Computed values

| Formula | Symmetry | Case | Functional | Nitrogen vacancy energy E$_{vac}$ with the random-phase approximation (RPA) correction [eV] |
|---|---|---|---|---|
| TaWN$_2$ | P$\bar{6}$m2, No. 187 | neutral nitrogen vacancy | r²SCAN with the RPA's correction | 1.19 |